Simulation summary

1. BiGaSb<sub>2</sub>Se<sub>6</sub> [P1], 2 + 2 superlattice: PBE average nearest-neighbor distance around Ga (CN = 3) 2.441 angstrom